## the aqueous cleavage of the Si-N bond of Si(NH2)2(OH)-NHSiH3 (a cluster model of silicon nitride) by HCl, 3 further explicit waters, etchant at 1 mol/L, its parts already together, associative path
ωB97M-V/SMD//B3LYP-D4 results
remark: this method missed its lab check
electronic energy of INT3 (adduct) relative to the separated reactants: -75.4 kJ mol⁻¹
electronic energy of the fourth transition state relative to the separated reactants (Si-N breaks and Si-Cl breaks): -57.0 kJ/mol
E_elec(PC) rel. to isolated reactants: -110.6 kJ mol⁻¹

## beta-silicon nitride, Fe at an interstitial site (Fe_i), M_tot = 3 μ_B at q = -1, M_tot = 2 μ_B at q = -2, metastable state at q = -2
HISS + one-dimensional multiphonon theory with HSE06 coupling results
remark: a real capture probably passes through an excited state; such values missed their lab check badly, and real capture can be far faster
electron trapping cross-section at 300 K, direct multiphonon mechanism, trap charge -1 before capture: 1.1e-17 cm²

## ordered Hf0.5Zr0.5O2 (Cmmm, orthorhombic), Mg at an interstitial site (Mg_i)
HSE results
remark: this charge state isn't settled
nearest-neighbour Mg–O distance, charge state +2: 1.91 Å
nearest-neighbour Mg–O distance, charge state -1: 1.89 Å

## baddeleyite-type hafnium oxide, C substitutional on O (CO), oxygen site having 3 hafnium neighbours, mean distance 2.08 Å, excess of spin-up over spin-down worth 1 μB at charge +3 and 0 μB at charge +2
HSE results
remark: it has rearranged away from the named sites; one charge is never the lowest (negative U); the spin is unsure; such energies were too low in their lab check
vertical transition energy for radiative electron capture, initial charge state +3: 1.61 eV
vertical photoionisation energy for electron release from charge state +2: 3.92 eV

## P in place of one Si atom 0.3 Å below the Si-terminated C49-TiSi2(021) surface, axes a < c < b
rev-vdW-DF2 results
remark: the real surface would probably be partly covered by its own adatoms
vertical position of P above the clean surface's outermost atoms: -0.37 Å
P offset from the lattice site: 0.11 Å
P–Si NN distance: 2.40 Å
P–Ti NN distance: 2.61 Å
net Bader charge of P: -0.99 e
maximum relaxation distance of any host atom: 0.07 Å

## gaseous SrCp2, name: bis(cyclopentadienyl)strontium
B2GP-PLYP-D3(BJ)//ωB97X-D3(BJ) results
remark: not checked against measurements
ionisation energy (vertical): 7.92 eV
first adiabatic ionization energy: 7.50 eV
EA (adiabatic): 0.30 eV
first VDE of the corresponding monoanion: 0.43 eV

## bare a-InGaZnO4 surface, N atom (bonded to 2 C and Si) of intact adsorbed SiH(NMe2)3, areal coverage of 0.86 per square nanometer
PBEsol ΔSCF on r2SCAN+rVV10 geometries results
remark: not checked against measurements; one small patch, and a learned potential made the glass; at best metastable, as a reacted form is lower; a bond of the surface opens
N 1s core-level shift (CLS) referenced to N with 2 C and one Si as bonded neighbors in the free tris(dimethylamino)silane (3DMAS) molecule: 0.33 eV

## amorphous indium gallium zinc oxide with an atomic ratio of In:Ga:Zn = 1:1:2, O atom (bonded to 4 Zn; 2.49 Å from the defect) at an O vacancy holding two H (charge +2; as one H on metal and a hydroxyl; the missing O was bonded to 1 In and 3 Zn; nearest metals Zn at 2.0 Å, Zn at 2.0 Å, In at 2.1 Å, Zn at 2.4 Å and Zn at 3.6 Å)
LAK on r2SCAN geometries results
remark: such values missed their lab check; a learned potential made the glass
C_Q(¹⁷O): 1.60 MHz